| compound | symmetry | system | method | result |
|---|---|---|---|---|
| Ni₃B₂ | P4/mbm | at 6 GPa | LDA (VWN) | density of states within about 0.2 eV of the Fermi level 0.632 states/eV per atom |
| SmAgAuGa₂ | P4/nmm | - | PBEsol+SOC | density of states within about 0.2 eV of the Fermi level 2.309 states/eV per atom; largest spin moment on one atom 5.408 μB; largest orbital moment on one atom, in size 2.114 μB |
| Sc₄PbAsTe₂ | P2/m | - | r2SCAN meta-GGA | density of states within about 0.2 eV of the Fermi level 0.372 states/eV per atom; shear modulus (Hill average) 43.02 GPa; Young's modulus (Hill average) 107.0 GPa; Poisson's ratio (Hill average) 0.243; longitudinal speed of sound in a polycrystal 4.576 km/s; transverse speed of sound in a polycrystal 2.665 km/s |
| Pb₃CdSe₄ | P4/mmm | -4.5% [110] uniaxial strain | r2SCAN meta-GGA | density of states within about 0.2 eV of the Fermi level 0.019 states/eV per atom; energy relative to the unstrained cell 25.50 meV/atom; uniaxial stress, positive in tension -6.967 GPa |